formula & system & method & remark & result \\
\hline
V_O defect in the interface region of Al$_2$SiO$_5$ on GaN(0001) & 2.4 Å into the amorphous Al2SiO5 from interface 1, the Ga face, (0001), of GaN against Al2SiO5, total charge 0, reaction: Si-Si + H2 → Si-H + H-Si & r2SCAN+rVV10 & one path at one site in one model; not checked against measurements & reverse activation energy 2.47 eV \\
α-cristobalite SiO2(101) with 4.9 single silanols per nm² & reaction O-Mn(EtCp)* + NH3 → O-Mn(NH2)* + EtCpH (co-reactant's ligand exchange; following O-H* + Mn(EtCp)2 → O-Mn(EtCp)* + EtCpH; the grafted Mn is bonded to one O and one OH of the surface), 1.63 nm² cell & RPBE//r2SCAN+rVV10 & r2SCAN+rVV10 missed its lab check on barriers; a lower path may exist; other bonds change too & energy barrier of the reverse surface reaction, from adsorbed products 1.39 eV \\
fluorinated bixbyite In2O3(111), with 3.4 F per nm² & ligand transfer F* + AlCl(CH3)2 → CH3* + AlFCl(CH3), which hands CH3 to a top In atom (originally bonded to 3 O and 3 F; already with 2 CH3 in place of as many F; already 2.7 Å from its original site), 1.78 nm² cell & rev-vdW-DF2//r2SCAN+rVV10 & r2SCAN+rVV10 missed its lab check on barriers; other bonds change too; the barrier may be largely the molecule's release from another site & transition-state energy relative to the adsorbed products 1.27 eV \\
O dangling bond with one Si backbond near the interface of SiO$_2$ on Si$_{0.5}$Ge$_{0.5}$(001) pseudomorphic to Si & 5.3 Å into the amorphous SiO2 from interface 1, total charge 0, reaction: O-H + H′2 → O-H′ + HH′ & HISS & one path at one site in one model; the products have a lower arrangement; the same calculation in HSE06 missed its lab check & reverse activation energy 3.10 eV \\
a-Ta$_2$O$_5$ surface, OH coverage 4.7 nm⁻² & reaction O-Hf(C5H5)(NMe2)2* + H2O → O-Hf(C5H5)(NMe2)(OH)* + HNMe2 (co-reactant's ligand exchange; following O-H* + HfCp(NMe2)3 → O-Hf(C5H5)(NMe2)2* + HNMe2; the grafted Hf is bonded to one O of the surface), 1.27 nm² cell & r2SCAN+rVV10 & this method missed its lab check on barriers; a higher saddle may lie on the way; a lower path may exist; one patch of a glass that a learned potential made; other bonds change too; the barrier may be largely the molecule's release from another site; the starting surface has a lower form & energy barrier of the reverse surface reaction, from adsorbed products 0.97 eV \\
Si(100)-p(2×2), bare, with buckled dimers & reaction ZrCl4 → ZrCl3* + Cl* (dissociative adsorption), 1.18 nm² cell & r2SCAN+rVV10 & this method missed its lab check on barriers; a higher saddle may lie on the way; the saddle covers only a later part of the step; the saddle covers only part of the step & reverse activation energy 0.04 eV \\
(2×1)-reconstructed Si$_{0.5}$Ge$_{0.5}$(100) surface with each dimer atom terminated by one fluorine atom & etch step (*Si)GeF3 + HF(g) → *SiH + GeF4(g) (HF breaking the last Ge-Si back bond; once the site has reacted with 2 F2), at the Ge that starts bonded to F at 1.70, F at 1.76, F at 1.76, F at 2.27 and Si at 2.37 Å, whose 2.37 Å bond breaks, 1.22 nm² cell & HSE06-D3(BJ)//r2SCAN+rVV10 with a ωB97M-V cluster correction & r2SCAN+rVV10 missed its lab check on barriers; may include the relief of strain in an etched pit; one random arrangement of the alloy; other bonds change too & backward activation energy E$_a$,b (adsorbed products as reference) 2.20 eV \\
otherwise H-covered Ge(001) with a (2×1) reconstruction & reaction SiH2CH3* + H* → SiH2* + CH4(g) (elimination from an adsorbed fragment; the group's CH3 leaves with the other site's H) at the two atoms of one dimer (Ge-SiH2CH3 and Ge-H), 2.56 nm² cell & r2SCAN+rVV10 & not checked against measurements; the path's product lies well above the lowest & energy barrier of the reverse surface reaction, from adsorbed products 0.99 eV \\
bare GaN(10-10) & reaction TiCl4 → TiCl3* + Cl* (dissociative adsorption), 0.99 nm² cell & HSE06-D3(BJ)//r2SCAN+rVV10 & r2SCAN+rVV10 missed its lab check on barriers; a higher saddle may lie on the way; other bonds change too; the saddle covers only a later part of the step; the saddle covers only part of the step & reverse activation energy 0.29 eV \\
NH$_2$/OH/NH-terminated a-Si$_2$N$_2$O (1.7, 3.4 and 3.4 groups/nm², respectively) & etch step (*NH)2(*O)Si(OH) + HF(g) + HF(g) → (*NH)2(*O)SiF + HF(g) + H2O(g) (HF replacing OH, with a second HF as the proton's relay), at the Si that starts bonded to O at 1.62, O at 1.66, N at 1.70 and N at 1.73 Å, whose 1.62 Å bond breaks, 1.18 nm² cell & HSE06-D3(BJ)//r2SCAN+rVV10 & r2SCAN+rVV10 missed its lab check on barriers; a higher saddle may lie on the way; its edge-sharing tetrahedra may be unusually reactive; one patch of a glass that a learned potential made; one site of one small amorphous model; the saddle covers only a later part of the step; the saddle covers only part of the step; the surface is metastable, as it has a lower form & backward activation energy E$_a$,b (adsorbed products as reference) 1.00 eV \\
a regular O atom near the interface of Si4O5N2 on Si(001) & 0.6 Å into the Si from interface 2, total charge +1, reaction: H in a bond of the channel → H on the interface's O & r2SCAN & one path at one site in one model; an end point may not be fully relaxed; not checked against measurements & reverse activation energy 1.40 eV \\
undercoordinated As atom with a dangling bond and back bonds to two Ga and one In near the interface between Al$_2$O$_3$ and (110) In$_{0.5}$Ga$_{0.5}$As & 1.0 Å into the In0.5Ga0.5As from interface 1, the upper (110) face of In0.5Ga0.5As against Al2O3, total charge 0, reaction: among the atoms of As• + HF, a step that breaks As-H and forms As-H & RPBE & one path at one site in one model; a more direct path may be much lower; not checked against measurements & reverse activation energy 2.03 eV \\
twofold-coordinated N with a dangling bond (bonded to two Si) near the Si$_2$N$_2$O/Si(001) interface & 0.9 Å into the amorphous Si2N2O from interface 1, total charge +1, reaction: N-H → bare N + H in a nearby bond & r2SCAN & one path at one site in one model; not checked against measurements & reverse activation energy 0.54 eV \\
Ru(10$\bar{1}$0) with 6.5×10¹⁴ cm⁻² Cl adsorbed on the terrace & etch step *RuO2Cl + *Cl → RuO2Cl2(g) (the Ru is an adatom, and takes Cl from the terrace), 0.92 nm² cell & rev-vdW-DF2//r2SCAN+rVV10 & not checked against measurements; a higher saddle may lie on the way; its electronic state is in doubt; r2SCAN+rVV10's magnetism here may be an artefact; the product is barely a minimum; the saddle may be that of another motion & transition-state energy relative to the adsorbed products 0.00 eV \\
near-interface Si dangling bond (back bonds: 2 Si, 1 O) in HfO$_2$ on Si(001) & 0.6 Å into the Si from interface 2, the lower (001) face of Si against HfO2, total charge 0, reaction: among the atoms of Si-F + H2O, a step that breaks Si-F, Hf-O, O-Hf, Hf-O and O-H and forms Si-O, O-Hf, O-H, Hf-F and Hf-O & r2SCAN+rVV10 & one path at one site in one model; a more direct path may be much lower; an end point may not be fully relaxed; the products have a lower arrangement; not checked against measurements & reverse activation energy 0.42 eV \\
a-Si$_3$N$_4$ surface model with 4.3 NH$_2$ sites and 4.3 NH sites per nm² & etch step (*N)3Si(NH2) + HCl(g) → (*N)3SiCl + NH3(g) (HCl replacing NH2), at the Si that starts bonded to N at 1.73, N at 1.73, N at 1.79 and N at 1.79 Å, whose 1.73 Å bond breaks, 1.16 nm² cell & rev-vdW-DF2//r2SCAN+rVV10 & r2SCAN+rVV10 missed its lab check on barriers; a higher saddle may lie on the way; its edge-sharing tetrahedra may be unusually reactive; one patch of a glass that a learned potential made; one site of one small amorphous model; the saddle covers only a later part of the step; the saddle covers only part of the step; the surface is metastable, as it has a lower form & backward activation energy E$_a$,b (adsorbed products as reference) 0.80 eV \\
otherwise clean Si(001)-(2×1) with one subsurface C atom directly below the reaction site & reaction BH2* → BH* + H* (decomposition of an adsorbed fragment; the group's H moves to a surface Si atom that is three or more bonds from its site, and its B atom bonds to a surface Si atom that is two bonds from its site) at the two atoms of one dimer (Si-BH2 and Si-H), 2.36 nm² cell & rev-vdW-DF2//r2SCAN+rVV10 & r2SCAN+rVV10 missed its lab check on barriers; a further reaction gives a lower product; may be too high, as neighbouring dimers tilt alike at a saddle; the surface rearranged as it relaxed & reverse activation energy 1.01 eV \\
near-interface Si dangling bond (back bonds: 2 Si, 1 O) in Al$_2$O$_3$ on Si(001) & 0.6 Å into the Si from interface 2, the lower (001) face of Si against Al2O3, total charge 0, reaction: Si-F + H2O → Si-OH + HF & RPBE & one path at one site in one model; an end point may not be fully relaxed; the path dips below its end; not checked against measurements & reverse activation energy 0.47 eV; reaction energy 1.36 eV \\
missing O atom near the interface of amorphous La$_2$O$_3$ with amorphous SiO$_2$ & 1.2 Å into the amorphous SiO2 from interface 1, total charge 0, reaction: Si-Si + H2O → Si-OH + H-Si & r2SCAN+rVV10 & one path at one site in one model; a route with other bond changes is lower; not checked against measurements & reverse activation energy 3.12 eV \\
fluorinated anatase TiO$_2$(001) carrying 4.7 atop F per square nanometre & etch step *TiF + HCl(g) → *TiF-Cl + H (on 1 O) (HCl splitting its H-Cl bond), 1.28 nm² cell & ωB97M-V//r2SCAN+rVV10 & not checked against measurements; a higher saddle may lie on the way; the saddle covers only a later part of the step; the saddle covers only part of the step & reverse activation energy 0.79 eV \\
missing O atom near the interface of amorphous Hf$_{0.5}$Zr$_{0.5}$O$_2$ with amorphous SiO$_2$ & 1.9 Å into the amorphous Hf0.5Zr0.5O2 from interface 1, total charge +1, reaction: H in the O vacancy → the vacancy + H on a nearby anion & r2SCAN & one path at one site in one model; the products have a lower arrangement; not checked against measurements & reverse activation energy 0.35 eV; reaction energy 2.48 eV \\
uncovered AlN (10$\bar{1}$0) crystal face & etch step *AlCl + Cl2(g) → *AlCl-Cl + Cl (on 1 Al), where Cl is shared with Al (Cl2 splitting its Cl-Cl bond; once the site has reacted with 1 Cl2), 0.93 nm² cell & RPBE//r2SCAN+rVV10 & not checked against measurements; a higher saddle may lie on the way; a lower path may exist; a spin crossing wasn't calculated; the product is barely a minimum; the saddle covers only a later part of the step; the saddle covers only part of the step & reverse activation energy 0.02 eV \\